{"compound": "MoCuAl10", "space_group": "P-1", "system": "neutral Al vacancy (next to 9 Al and 3 Cu), 36-atom cell, from the pure elements", "method": "PET-MAD-S 1.6 (machine-learned potential)", "defect formation energy [eV]": 0.5}
{"compound": "Mo4Co3", "space_group": "Cmmm", "system": "neutral Mo-on-Co antisite, 28-atom cell, Co-rich", "method": "SevenNet-l3i5 (machine-learned potential)", "defect formation energy [eV]": 0.6}
{"compound": "CdS2Zn", "space_group": "P3m1", "system": "neutral V_{Zn} (site 1 of 3), 36-site supercell, all Δμ = 0 relative to the elemental phases", "method": "SevenNet-l3i5 (machine-learned potential)", "defect formation energy [eV]": 3.6}
{"compound": "TiMo7", "space_group": "P2/m", "system": "neutral Mo vacancy (site 2 of 4), 32-atom cell, Mo-rich", "method": "HSE", "remark": "doubtful: it includes the strain energy of another functional's geometry", "defect formation energy [eV]": 4.2}
{"compound": "S2Se2VW", "space_group": "Pm", "system": "neutral S_{i}, 24-site supercell, all Δμ = 0 relative to the elemental phases", "method": "rVV10", "defect formation energy [eV]": 1.4}
{"compound": "AuMg3Zn8", "space_group": "Cm", "system": "neutral Zn_{Mg} (next to 1 Au, 3 Mg and 12 Zn), 36-site supercell, all Δμ = 0 relative to the elemental phases", "method": "r²SCAN", "defect formation energy [eV]": 0.7}
{"compound": "PdCuP2O7", "space_group": "C2", "system": "neutral O vacancy (site 4 of 4), 33-atom cell, from the pure elements", "method": "r²SCAN", "remark": "not the ground state; doubtful: it includes the strain energy of another functional's geometry", "defect formation energy [eV]": 3.4}
{"compound": "CaIr4Y", "space_group": "F-43m", "system": "neutral B_{i}, 24-site supercell, all Δμ = 0 relative to the elemental phases", "method": "DFT-LDA", "remark": "doubtful: it includes the strain energy of another functional's geometry", "defect formation energy [eV]": 0.8}